Simulation summary

With PET-OMat-S (machine-learned potential), we obtain for Ag$_{2}$B (P$\bar{3}$m1) (remark: without LO-TO splitting) a highest zone-center phonon of 534 cm⁻¹.

Calculations on ScPdP (F$\bar{4}$3m) with WC (remark: without LO-TO splitting) yield a highest zone-center phonon of 264 cm⁻¹.

Calculations on In$_{3}$PBi$_{2}$ (P3m1) with r²SCAN (remark: without LO-TO splitting) yield a highest zone-center phonon of 283 cm⁻¹.

Calculations on InAlN2 (Pmm2) with GGA-PBEsol (remark: without LO-TO splitting) yield a highest zone-center phonon of 731 cm⁻¹.

Calculations on Mn$_{2}$CoGa (F$\bar{4}$3m) ((001) in-plane biaxial strain of +1.2%) with HSE (remark: without LO-TO splitting) yield a highest zone-center phonon of 248 cm⁻¹.

Calculations on BaMgPd$_{2}$In$_{2}$ (P$\bar{3}$m1) with PET-OMAD-S (machine-learned potential) (remark: without LO-TO splitting) yield a highest zone-center phonon of 225 cm⁻¹.

With GGA-PBEsol, we obtain for ordered Cs$_{1.5}$Rb$_{0.5}$S (P$\bar{4}$m2) (under an applied pressure of 1 GPa) (remark: without LO-TO splitting) a highest zone-center phonon of 189 cm⁻¹.

With HSE, we obtain for MoWAl (Cmcm) (remark: without LO-TO splitting) a highest zone-center phonon of 361 cm⁻¹.

Calculations on Mg$_{2}$NbZn$_{3}$ (P4/mmm) with MACE-MPA-0 (machine-learned potential) (remark: doubtful: it relaxed to a cell whose proportions differ from the given one's by over 8%; without LO-TO splitting) yield a highest zone-center phonon of 216 cm⁻¹.

With PET-OMat-S (machine-learned potential), we obtain for Rb$_{3}$InI$_{4}$ (Cmmm) (remark: without LO-TO splitting) a highest zone-center phonon of 80 cm⁻¹.

With r²SCAN, we obtain for ordered In$_{0.5}$Ga$_{0.5}$P$_{0.25}$As$_{0.75}$ (R3m) ((10$\bar{1}$0) in-plane biaxial strain of +1%) (remark: without LO-TO splitting) a highest zone-center phonon of 322 cm⁻¹.

With HSE, we obtain for KMg$_{4}$SbBi$_{2}$ (P4/mmm) (+2.4% uniaxial strain parallel to [001]) (remark: without LO-TO splitting) a highest zone-center phonon of 267 cm⁻¹.